Th2Si3 in Imm2, #44 by r²SCAN => net moment 0.00 μB/atom
Ti3GeC2 MAX phase by r²SCAN => net moment 0.00 μB/atom
Ba8Mn8O23 in Amm2 by r²SCAN+U => net moment 0.00 μB/atom
ThCr2Si2-type BaCo2As2 in I4/mmm by r²SCAN => net moment 0.00 μB/atom
Ti2SnN in P63/mmc by r²SCAN => net moment 0.00 μB/atom
Y2MnS4 in Cmc21 by r²SCAN => net moment 0.00 μB/atom
NbCo2Ni in R-3m by r²SCAN (remark: the magnetic order is undecided) => net moment 0.24 μB/atom
Ga2TeSe2 in I41md by r²SCAN => net moment 0.00 μB/atom
Li2MnV3O8 in R3, #146 by HSE => net moment 0.00 μB/atom
GdCu3Fe4O12 in Im-3, #204 by r²SCAN+U => net moment 0.00 μB/atom
CuZn2InSe4 in I-42m by r²SCAN => net moment 0.00 μB/atom
Hg3BeSe4 in I-42m by r²SCAN+rVV10 => net moment 0.00 μB/atom
RaBi2Mo4O16 in C2/c, #15 by r²SCAN+rVV10 => net moment 0.00 μB/atom
Cs2GeCl6 in Fm-3m, #225 by r²SCAN+rVV10 => net moment 0.00 μB/atom
Tl2Ni(H2P2O7)2·2H2O in P-1, #2 by r²SCAN+U+rVV10 (remark: the magnetic order is undecided) => net moment 0.06 μB/atom
CuHg2GaS4 in I-4, #82 by HSE => net moment 0.00 μB/atom
Mn3Co4Ge6 in Cmm2, #35 by r²SCAN => net moment 0.80 μB/atom
Hf2TaSi2 in P4/mbm, #127 by r²SCAN => net moment 0.00 μB/atom
Li2SO4·H2O in P2_1, #4 by r²SCAN+rVV10 => net moment 0.00 μB/atom
BaRh12B6 in R-3m, #166 by r²SCAN => net moment 0.00 μB/atom
Hf3MoZn2 in Cmmm, #65 by r²SCAN => net moment 0.00 μB/atom
Na2MgBr4 in Cmmm, #65 by r²SCAN => net moment 0.00 μB/atom
Mn3Fe5 in Cmmm, #65 by r²SCAN => net moment 1.98 μB/atom
Co2PS3 in P2_1, #4 by r²SCAN => net moment 0.17 μB/atom